We ran optB86b-vdW on PbCaTi2O6 (space group R3m) (remark: doubtful) and found that its hole conductivity effective mass (directional harmonic mean) is 1.103 mₑ. When Ca3PbF8 (space group P4/mmm) is calculated with DFT-PBE, the hole conductivity effective mass (directional harmonic mean) is 3.103 mₑ, the polycrystalline shear modulus in the Voigt-Reuss-Hill approximation is 32.28 GPa, the VRH-averaged elastic modulus E is 84.51 GPa, the stiffness matrix element C11 is 110.4 GPa and the stiffness matrix element C12 is 62.68 GPa.